Calculated properties

Formula, System, Functional, Remark, Result
O-vacancy defect near the interface of an amorphous Al2O3 film on amorphous SiO2, "6.1 Å into the amorphous SiO2 from interface 1, total charge 0, reaction: among the atoms of Si-Si + H2O, a step that breaks O-H and forms Si-H", hybrid DFT (HSE06), "one path at one site in one model; a more direct path may be much lower; may include a change elsewhere in the stack; the top is that of the reactants' approach, before the bond breaks; the bond breaks after this top; not checked against measurements", "activation energy for the reverse reaction, Ea,r 3.46 eV"
"Si0.5Ge0.5(100)-(2×1), with one Cl on each dimer atom", "etch step (*Si)GeCl3 + Cl(g) → *Si• + GeCl4(g) (Cl• breaking the last Ge-Si back bond, from the Ge side; once the site has reacted with 2 Cl2), at a site where one Ge atom starts bonded to Cl at 2.17, Cl at 2.17, Cl at 2.17, Si at 2.52 Å, 1.22 nm² cell", RPBE//r2SCAN+rVV10, r2SCAN+rVV10 missed its lab check on barriers; includes the strain of a crowded layer; its electronic state is in doubt; one random arrangement of the alloy; semilocal DFT tends to lower or remove radicals' barriers, "activation energy of the reverse reaction, measured from the adsorbed products 4.93 eV"
silicon dangling bond with two O back-bonds and one Si back-bond near the SiO2/Si(110) interface, "1.4 Å into the amorphous SiO2 from interface 1, total charge 0, reaction: Si-H + NH3 → Si-NH2 + H2", RPBE, "one path at one site in one model; an end point may not be fully relaxed; more than one step, with one saddle converged; not checked against measurements", "activation energy for the reverse reaction, Ea,r 2.07 eV"
bare monoclinic ZrO2(001), "etch step *OH + *OH → *O + H2O(g) (H2O forming from OH and a neighbouring OH; once the site has reacted with 2 HBr), 1.07 nm² cell", ωB97M-V//r2SCAN+rVV10, "not checked against measurements; a higher saddle may lie on the way; the initial surface may have a lower form; the product is barely a minimum; the saddle covers only a later part of the step; the saddle covers only part of the step; the surface is metastable, as it has a lower form", "activation energy of the reverse reaction, measured from the adsorbed products 0.02 eV"
H-terminated Ge(111) (one H per surface Ge atom), "etch step (*Ge)Ge(OH)3 + H2O(g) + NH3(g) → *GeH + Ge(OH)4(g) + NH3(g) (H2O breaking the last Ge-Ge back bond, with NH3 as the proton's relay; once the site has reacted with 2 H2O), periodic slab with a lateral area of 1.25 nm²", HSE06-D3(BJ)//r2SCAN+rVV10, r2SCAN+rVV10 missed its lab check on barriers; may include the relief of strain in an etched pit, activation energy of the reverse reaction starting from the adsorbed products 0.72 eV
clean (10-10) surface of AlN, "reaction WF6 → WF5* + F* (dissociative adsorption), 0.93 nm² slab cell", rev-vdW-DF2//r2SCAN+rVV10, r2SCAN+rVV10 missed its lab check on barriers; a lower path may exist; other bonds change too, backward reaction barrier 2.66 eV
O-vacancy defect near the interface of an amorphous HfO2 film on amorphous InGaZn4O7, "0.2 Å into the amorphous HfO2 from interface 1, total charge +2, reaction: H in the O vacancy + H on a nearby anion → the vacancy + H2", hybrid DFT (HSE06), one path at one site in one model; the vacancy has moved by the end; may include a change elsewhere in the stack; not checked against measurements, "activation energy for the reverse reaction, Ea,r 1.20 eV; energy of reaction (final minus initial state) -0.19 eV"
bare hexagonal La2O3(0001), "etch step COF2(g) → COF (on 1 La and 1 O) + F (on 3 La), with the surface's La-O formed (COF2 breaking its C-F bond), 1.20 nm² cell", HSE06-D3(BJ)//r2SCAN+rVV10, not checked against measurements; the path starts from an adduct; the saddle covers only a later part of the step; the saddle covers only part of the step, ΔE‡_rev 0.70 eV
O-vacancy defect near the interface of an amorphous Hf0.5Zr0.5O2 film on amorphous SiO2, "5.4 Å into the amorphous SiO2 from interface 1, total charge 0, reaction: Si-Si + H2 → Si-H + H-Si", r2SCAN+rVV10, one path at one site in one model; the products have a lower arrangement; not checked against measurements, "activation energy for the reverse reaction, Ea,r 1.70 eV; energy of reaction (final minus initial state) 1.57 eV"
bare RuAl(110), "etch step CF4(g) → CF3 (on 2 Ru) + F (on 1 Al and 1 Ru) (CF4 breaking its C-F bond), 1.00 nm² cell", r2SCAN+rVV10, not checked against measurements; its electronic state is in doubt; r2SCAN+rVV10's magnetism here may be an artefact, backward reaction barrier 2.72 eV
"near-interface Ge dangling bond backed by three Ge, GeO2 on Ge(001)", "0.9 Å into the Ge from interface 1, total charge 0, reaction: Ge• + H2O → Ge-OH + H", hybrid DFT (HSE06), "one path at one site in one model; the bonds that change differ from those named; the released atom ends up bonded, not free; an end point may not be fully relaxed; may include a change elsewhere in the stack; more than one step, with one saddle converged; the path dips below its end; not checked against measurements", "activation energy for the reverse reaction, Ea,r 0.38 eV"
"Si dangling-bond defect backed by Ge, O and Si, one each, near the interface of HfO2/SiO2 on Si0.75Ge0.25(001) strained to Si", "0.6 Å into the Si0.75Ge0.25 from interface 1, the upper (001) face of Si0.75Ge0.25 against SiO2, total charge +1, reaction: Si-H → bare Si + H on a nearby anion", DFT (r2SCAN), one path at one site in one model; the end is hardly a minimum; the same calculation in HSE06 missed its lab check, "activation energy for the reverse reaction, Ea,r 0.00 eV"
near-interfacial V_O in a stack of nitrided SiO2 on the polar basal planes of 4H-SiC, "0.6 Å into the amorphous SiO2 from interface 2, the C face, (000-1), of 4H-SiC against nitrided SiO2, total charge 0, reaction: Si-C + H2 → Si-H + H-C", HISS, one path at one site in one model; not checked against measurements, "activation energy for the reverse reaction, Ea,r 2.79 eV"
otherwise H-terminated 4H-SiC(11-20), "reaction CH3* + H* → CH2* + H2(g) (elimination from an adsorbed fragment; the group's H leaves with the other site's H) at two bonded surface atoms (Si-CH3 and C-H), periodic cell with a 1.07 nm² cross section", HSE06-D3(BJ)//r2SCAN+rVV10, not checked against measurements; the path's product lies well above the lowest, reverse barrier height measured from the adsorbed product state 0.39 eV
wurtzite ZnO(10-10) fluorinated to 11.9 F nm⁻², "etch step *ZnF + *O + HF(g) + HF(g) → *ZnF-F + *O-H + HF(g), where F is shared with Zn and Zn (HF splitting its H-F bond over ZnF and O, with a second HF as the proton's relay), before the step the site Zn has bonds of 1.88, 1.93 and 1.99 (to O) and 2.05 Å (to F), 1.34 nm² slab cell", r2SCAN+rVV10, "not checked against measurements; a barrierless path may exist; a higher saddle may lie on the way; the saddle covers only a later part of the step; the saddle covers only part of the step; the saddle may be that of another motion; the surface is metastable, as it has a lower form", activation energy of the reverse reaction starting from the adsorbed products 0.06 eV
GaN(0001) with every outermost Ga singly capped (NH2:NH3 = 3:1), "etch step *Ga + *NH2 + HBr(g) → *Ga-Br + NH3(g) (HBr turning NH2 into NH3), lateral cell area of 1.05 nm²", RPBE//r2SCAN+rVV10, not checked against measurements; a higher saddle may lie on the way; the polar slab has an unscreened field; the saddle covers only a later part of the step; the saddle covers only part of the step; the saddle may be that of another motion, "activation energy of the reverse reaction, measured from the adsorbed products 0.88 eV"
clean Si(100) p(2×2) with buckled dimers, "reaction Zr(NEtMe)4 → Zr(NEtMe)3* + NEtMe* (dissociative adsorption), periodic cell with a 1.18 nm² cross section", r2SCAN+rVV10, this method missed its lab check on barriers; a higher saddle may lie on the way; crowded by its periodic images; the saddle covers only a later part of the step; the saddle covers only part of the step, ΔE‡_rev 0.19 eV
adsorbate-free GaSb(110), "etch step *GaCl + HCl(g) → *GaCl-Cl + H (on 1 Sb) (HCl splitting its H-Cl bond; once the site has reacted with 1 HCl), periodic slab with a lateral area of 1.58 nm²", r2SCAN+rVV10, not checked against measurements; a higher saddle may lie on the way; other bonds change too; the product isn't quite the equation's; the saddle covers only a later part of the step; the saddle covers only part of the step, ΔE‡_rev 0.61 eV
(0001) surface of β-Si3N4 with 6.0 NH2 nm⁻² and 6.0 NH nm⁻², "etch step (*N)2(*NH)SiF + HCl(g) → (*N)(*NH)SiClF + *NH (HCl breaking the Si-N back bond (to *N)), lateral cell area of 1.50 nm²", HSE06-D3(BJ)//r2SCAN+rVV10, r2SCAN+rVV10 missed its lab check on barriers; a higher saddle may lie on the way; the saddle covers only a later part of the step; the saddle covers only part of the step, backward reaction barrier 0.32 eV
clean AlAs(001)-c(4×4)β, "reaction AsH3(g) → AsH2* + H* (dissociative adsorption) at the two atoms of one dimer (bare As and bare As), the dimer is the middle one of its block, 1.28 nm² cell", HSE06-D3(BJ)//r2SCAN+rVV10, r2SCAN+rVV10 missed its lab check on barriers; other bonds change too, ΔE‡_rev 0.53 eV
hydroxylated α-Al2O3(0001) with surface densities of 5.1 nm⁻² terminal OH and 5.1 nm⁻² bridging OH, "etch step *Al + *OH + HI(g) → *Al-I + H2O(g) (HI turning OH into H2O), periodic slab with a lateral area of 1.37 nm²", HSE06-D3(BJ)//r2SCAN+rVV10, not checked against measurements; a higher saddle may lie on the way; the saddle covers only a later part of the step; the saddle covers only part of the step; the saddle may be that of another motion, activation energy of the reverse reaction starting from the adsorbed products 0.26 eV
LaF3(0001), "ligand transfer F* + MoO2Cl2 → Cl* + MoO2FCl, which hands Cl to a top La atom (originally bonded to 9 F), 1.33 nm² cell", HSE06-D3(BJ)//r2SCAN+rVV10, r2SCAN+rVV10 missed its lab check on barriers; a higher saddle may lie on the way; a lower path may exist; other bonds change too, "activation energy of the reverse reaction, measured from the adsorbed products 0.27 eV"
α-cristobalite SiO2(101) with 4.9 NH2 per 100 Å², "etch step (*O)3Si(NH2) + HF(g) → (*O)2SiF(NH2) + *OH (HF breaking the Si-O back bond), periodic slab with a lateral area of 1.63 nm²", HSE06-D3(BJ)//r2SCAN+rVV10 with a CCSD(T) cluster correction, "r2SCAN+rVV10 missed its lab check on barriers; a higher saddle may lie on the way; the saddle covers only a later part of the step; the saddle covers only part of the step; the surface is metastable, as it has a lower form", ΔE‡_rev 0.61 eV
"dangling bond on a Ge atom back-bonded to two Ge and one Si, near the interface between SiO2 and unstrained Si0.25Ge0.75(001)", "0.5 Å into the Si0.25Ge0.75 from interface 2, total charge 0, reaction: Ge• + H2O → Ge-OH + H", RPBE, "one path at one site in one model; the released atom ends up bonded, not free; an end point may not be fully relaxed; more than one step, with one saddle converged; the path dips below its end; not checked against measurements", "activation energy for the reverse reaction, Ea,r 0.27 eV"